First-principles data

the gas-phase dissociative electron attachment e⁻ + In(SiH3)2 → In(SiH3)⁻ + SiH3 | ωB97M-V//ωB97X-D3(BJ) (remark: not checked against measurements) | 0 K thermochemical limit for the reaction 0.59 eV
gas-phase silylation TS for TiCl₄ + Si₂H₆ → Ti(SiH₃)Cl₃ + SiH₃Cl, along the singlet reaction coordinate | ωB97X-D3(BJ) | magnitude of the imaginary vibrational frequency 301 1/cm | titanium–silicon interatomic distance for the additional bond joining the reactants 3.10 angstrom | bond order (Mayer) of the additional Ti···Si bonding interaction between the reactants 0.20 | sum of Hirshfeld charges on the atoms of the first reactant -0.13 e
Al₂O₃/Al₀.₂₅Ga₀.₇₅N(0001) stack, O atom (bonded to 3 Al at 1.80 to 1.89 Å; 2.6 Å from the defect's centre; 1.2 Å into the amorphous Al2O3 from the interface at the N face (000-1) of Al0.25Ga0.75N) at an O vacancy (charge +2; 2.9 Å into the amorphous Al2O3 from the interface at the N face (000-1) of Al0.25Ga0.75N) in a stack | HSE06 hybrid DFT (remark: one small model of the interface; the glass has partly ordered; includes a wider rearrangement of the stack; atoms move off their sites) | ground-state IAO charge of O -0.88 e
Si(100)-2×1:H, with a single H on every dimer atom, reaction Si-H* + Hf(MeCp)2Me2 → Si-Me* + HfH(MeCp)2Me (Hf(MeCp)2Me2 = dimethylbis(methylcyclopentadienyl)hafnium), 1.18 nm² supercell | ωB97M-V//r2SCAN+rVV10 (remark: r2SCAN+rVV10 missed its lab check on barriers; crowded by its periodic images) | activation barrier from the adsorbed state 1.24 eV
brookite TiO2 with 2 Mg for Ti and 2 O vacancies in 8 formula units, lowest in energy of the arrangements tried, cell shape and volume relaxed | r2SCAN+rVV10 (remark: this method missed its lab check; the rutile cell is probably only metastable; the brookite cell is partly reconstructed; these methods wrongly put other TiO2 phases below rutile; the brookite cell's phonons weren't tested) | energy relative to rutile -120.9 meV per formula unit
amorphous Al₂O₃ with 7.2 OH groups/nm², surface Al atom (bonded to 5 O, and to O of the adsorbate; 1.9 Å below the adsorbate-free surface's top heavy atom) beside intact adsorbed EtCOOH, coverage 0.90 × 10¹⁴ cm⁻² | r2SCAN on r2SCAN+rVV10 geometries (remark: one small patch, and a learned potential made the glass; the surface is metastable, as it has a lower form) | ground-state partial charge on Al from Bader analysis 2.53 e | QTAIM charge of Al in the presence of the core hole, including the hole's charge 2.99 e
clean (111) facet of bixbyite-structured Y₂O₃, surface O atom (bonded to 4 Y; 1.6 Å below the surface's top heavy atom; one of 12 alike) | PBEsol ΔSCF on r2SCAN+rVV10 geometries (remark: its lab check passed, but had no case like this) | O 1s photoelectron peak position on a vacuum-referenced binding-energy scale calibrated with one experimental line 533.79 eV | O 1s core-level shift with respect to the substrate line -0.26 eV
bare Co(0001), reaction [C2H3O2]* + MoCl5 → Cl* + [C2H3O2]MoCl4* at a full inhibitor layer of acetic acid (bound by AcOH → C2H3O2* + ½ H2; 6.8 per nm²), 1.47 nm² cell, gas at 10 Pa | transition-state theory on rev-vdW-DF2//r2SCAN+rVV10 (remark: not checked against measurements; an unconfirmed saddle; each molecule is taken to wait as the bound ion; the adsorbed precursor is ionized, so this holds only at about one per cell; with estimated vibrations) | Arrhenius Ea of the reaction from the adsorbed state at 400 °C 1.94 eV | common logarithm of the forward reaction rate coefficient (per second, from the adsorbed state) at 400 °C -2.4 | base-10 logarithm of the per-site forward rate in s⁻¹ at 400 °C, assuming no reverse reaction -6.3
Ru(0001) (clean surface), reaction Et2S → C4H9S* + H* (by C-H scission; Et2S = diethyl sulfide), 1.01 nm² supercell | RPBE//r2SCAN+rVV10 (remark: not checked against measurements) | reaction energy from the separated reactants to the adsorbed products, with the surface annealed -0.93 eV
gaseous CaH2, name: calcium dihydride | binary-encounter-Bethe (BEB) theory on Hartree-Fock orbitals with an ωB97M-V threshold (remark: not checked against measurements) | total electron-impact ionization cross section at 70 eV 5.40 Å² | total electron-impact ionization cross section at 100 eV 4.67 Å² | total electron-impact ionization cross section at 200 eV 3.15 Å² | total electron-impact ionization cross section at 500 eV 1.63 Å² | total electron-impact ionization cross section at 1000 eV 0.942 Å²
bare TiN(100) against amorphous SiO₂ terminated by 4.1 OH per nm², initial uptake of (benzene)(1,3-cyclohexadiene)ruthenium after the inhibitor aniline (100 Pa; a full layer wherever it stays), 10 Pa precursor partial pressure | transition-state theory on optB88-vdW//r2SCAN+rVV10 (no better than guessing on published processes) (remark: r2SCAN+rVV10 missed its lab check on sticking probabilities; first steps on ideal surfaces, not a film's selectivity; one patch of a glass that a learned potential made; the limits are for a further step that takes 1 s or no time; the slab has a lower form; this approach missed its lab check on selectivity; uptake on SiO2 may be too low; uptake on TiN(100) may be too low) | lower limit of lg(r_TiN(100)/r_SiO₂) at 150 °C -63.0 | lower limit of lg(r_TiN(100)/r_SiO₂) at 250 °C -51.3 | lower limit of lg(r_TiN(100)/r_SiO₂) at 350 °C -43.1 | upper limit of log10 of the uptake rate on TiN(100) over that on SiO₂ at 150 °C -62.0 | upper limit of log10 of the uptake rate on TiN(100) over that on SiO₂ at 250 °C -47.4 | upper limit of log10 of the uptake rate on TiN(100) over that on SiO₂ at 350 °C -37.5
polar orthorhombic (Pca21) Hf₀.₅Zr₀.₅O₂, Hf₁₆Zr₁₆O₆₄ SQS (one configuration), (101) film, in-plane strain -2% biaxial, single domain, long axis labelled 1, polarization axis labelled 3 with its sense taken from the fluorite parent | DFT (PBEsol) (remark: not checked against measurements) | elastic constant C44 92 GPa | elastic constant C55 97 GPa | elastic constant C66 139 GPa